DFT results

fluorine-on-oxygen substitutional defect in InGaZnO₄ (amorphous, low density, 5.53 g/cm³), at an O site originally bonded to Ga at 1.86 Å, Zn at 1.96 Å, In at 2.11 Å by DD-PBE0 (remark: a learned potential made the glass; not checked against measurements; one site in one model) → reaction energy Er for occupying the vacant O site from ½F₂ (charge state going from 0 to +1, electron chemical potential at the CBM, negative if downhill) -4.18 eV, reaction energy Er for occupying the vacant O site from ½F₂ (charge state going from +2 to +1, electron chemical potential at the CBM, negative if downhill) -5.18 eV